DFT results

1. trigonal MgZnSe₂ (magnesium zinc selenide) (P3m1): GGA-PBE mean atomic volume 25.3 Å^3/atom
2. monoclinic Nb₂Mo₃ intermetallic (C2/m), (100) surface, 19.4 Å thick film: DFT-LDA calculated E_g 0.00 eV
3. orthorhombic Ga₂AlAs₃ (gallium aluminum arsenide) (Imm2): GGA-PBEsol mean atomic volume 23.0 Å^3/atom
4. rhombohedral Pb₂SSe (R3̄m): GGA-PBEsol mean atomic volume 26.9 Å^3/atom
5. orthorhombic indium antimonide(010) surface (Pmmn), 12.2 Å thick film: GGA-PBE average nearest-neighbor distance ⟨d_NN⟩ 2.975 angstrom, extent of the slab's atomic coordinates along the surface normal 9.237 angstrom, shortest interatomic distance 2.963 angstrom
6. HfPdSi (Pnma), (010) surface, 5.8 Å film: GGA-PBEsol E_vac − E_F 4.47 eV
7. fcc lithium: r²SCAN B_0 13 GPa [experiment: Li (bcc, Im-3m): bulk modulus 11.6 GPa (298 K)]
8. alpha-PbO2-type germanium dioxide(100) surface, 4.3 Å thick film: GGA-PBEsol conduction band minimum below the vacuum level 6.14 eV
9. monoclinic Al₃PAsSb (Cm): GGA-PBEsol calculated E_g (direct) 0.786 eV
10. monoclinic Sn₃GeS₈ (P2/m): PBE+D3(BJ) conduction-band effective mass 0.51 m0
11. cubic RhPt₃ intermetallic (Pm3̄m): GGA-PBEsol near-Fermi-level density of states (DOS, window half-width ≈ 0.4 eV) 1.570 states/eV per atom, direction-averaged ω_p 8.292 eV, ρ_0λ averaged over transport directions 3.534 10⁻¹⁶ Ω m², mixing enthalpy (reference states: Pt and Rh, both in space group Fm3̄m) -8.453 meV atom⁻¹
12. trigonal HfSnS₄ (hafnium tin sulfide) (P3̄m1), Bi substitutional on Sn (BiSn), 1 of 4 replaced: WC (remark: doubtful) net spin magnetization integrated over the cell 0.010 μB, largest atomic spin magnetic moment 0.002 μB
13. CdZn3S3Se (R3m): r²SCAN hole conductivity effective mass (directional harmonic mean) 0.409 m0
14. monoclinic Ti₅Ni₃Si₈ (titanium nickel silicide) (Pm): GGA-PBEsol near-Fermi-level density of states (DOS, window half-width ≈ 0.4 eV) 0.496 states/eV per atom
15. SnCu intermetallic, (10-10) film, roughly 7 angstroms thick: GGA-PBEsol near-Fermi-level density of states (DOS, window half-width ≈ 0.2 eV) 0.517 states/eV per atom
16. alpha-tin(001) surface (Fd3̄m), 9.8-Å-thick slab passivated with hydrogen: GGA-PBEsol conduction band minimum below the vacuum level 4.18 eV